* initially bare amorphous InGaZnO4, then modified (O replaced by 2 F: 7.7 per nm²), recoil ejection of ZnF from the surface, kick along the outward normal to the group ZnF as a whole with ligands that it shared with its neighbours, which has 1 Zn-O, 3 Zn-F and 1 F-Ga bonds to the surface and whose Zn lies 1.01 Å below the highest atom, 1.16 nm² cell at 0 K: r2SCAN (remark: a learned potential made the glass) pre-recoil Zn–O bond distance between the kicked species and the surface 1.98 angstrom, mean Zn-F bond length between it and the substrate before the kick 2.07 angstrom, pre-recoil F–Ga bond distance between the kicked species and the surface 1.88 angstrom, intra-group Zn-F bond length in the unkicked structure 1.98 angstrom, net Bader (AIM) charge on the group in the pre-recoil state 0.74 e, QTAIM charge of the kicked Zn atom prior to the kick 1.49 e